Calculated properties

tetragonal CrAsO4 (#82) was studied in PBE (remark: doubtful), where its mean nearest-neighbour distance equals 1.744 angstrom.

Within PBE, rhombohedral Ba2CdB6O12 (#148) (in the Ba2MgB6O12 lattice) is found to have a mean nearest-neighbour distance of 1.535 angstrom and an average Cd-site bond length (6 nearest neighbors) of 2.317 angstrom.

Within PBE, monoclinic LaY2LuO6 (#8) ((100) in-plane biaxial strain of +1.5%, no out-of-plane cell relaxation) is found to have a mean nearest-neighbour distance of 2.257 angstrom, a min. O–1NN distance of 2.200 angstrom and a first-shell O bond distance (max.) of 2.596 angstrom.

tetragonal ZrHfO4 (#115) ((001) in-plane biaxial strain of +2%, no out-of-plane cell relaxation) was studied in PBE, where its mean nearest-neighbour distance equals 2.089 angstrom, its min. Hf–1NN distance equals 2.084 angstrom and its first-shell Hf bond distance (max.) equals 2.084 angstrom.

Hg4SnGeSe8 (C2) (+3.6% uniaxial strain along [010], other dimensions held) was studied in PBE, where its mean nearest-neighbour distance equals 2.570 angstrom, its min. Sn–1NN distance equals 2.589 angstrom and its first-shell Sn bond distance (max.) equals 2.591 angstrom.

rhombohedral Ag4AsH (#166) (in the Ag4AsF lattice) was studied in PBEsol, where its mean nearest-neighbour distance equals 2.291 angstrom and its average H-site bond length (2 nearest neighbors) equals 1.786 angstrom.

NbWHf2O8 (Immm) (on the lattice of NbWTi2O8) was studied in PBEsol, where its mean nearest-neighbour distance equals 1.962 angstrom and its average Hf-site bond length (6 nearest neighbors) equals 2.002 angstrom.

Nb3VC2 (P3m1) (+1.5% shear strain between [1-100] and [11-20]) was studied in PBE, where its mean nearest-neighbour distance equals 2.135 angstrom, its min. Nb–1NN distance equals 2.171 angstrom and its first-shell Nb bond distance (max.) equals 2.205 angstrom.

Ta2AsP (Imm2) (+1% uniaxial strain along [010], other dimensions held) was studied in PBE, where its mean nearest-neighbour distance equals 2.569 angstrom, its min. Ta–1NN distance equals 2.537 angstrom and its first-shell Ta bond distance (max.) equals 2.636 angstrom.

Within r2SCAN, rhombohedral TiHfCN (#160) (in the TiTaCN lattice) is found to have a mean nearest-neighbour distance of 2.166 angstrom and an average Hf-site bond length (6 nearest neighbors) of 2.218 angstrom.

A nanosheet of TiSnS2Se2 (in the HfSnS2Se2 lattice) was studied in PBE, where its mean nearest-neighbour distance equals 2.542 angstrom, its thickness t measured between outermost atomic centres equals 3.111 angstrom and its average Ti-site bond length (6 nearest neighbors) equals 2.569 angstrom.

Within PBEsol, monoclinic WMo7Ir5Pt3 (#6) (uniaxial strain ∥ [001]: +2%, transverse dimensions constant) is found to have a mean nearest-neighbour distance of 2.705 angstrom, a min. Mo–1NN distance of 2.659 angstrom and a first-shell Mo bond distance (max.) of 2.854 angstrom.